## abstraction Ti(CH3)Cl3(g) + OH(g) → Ti(CH2)Cl3(g) + H2O(g)
ωB97X-D3(BJ) results
net atomic charge of Ti in the first product by Hirshfeld partitioning: 0.43 e
interatomic distance R(O-H) of the newly created bond in the second product: 0.96 Å
O–H Mayer bond order in the second product (new bond): 1.00
Hirshfeld charge on O in the second product: -0.33 e